Simulation summary

We ran r2SCAN meta-GGA on Sr4Pt5 (Cmce) and found that its volumetric mass density is 9.78 g/cm^3, its atomisation energy per atom is 4.86 eV per atom and its density of states at the Fermi energy is 0.327 per eV per atom.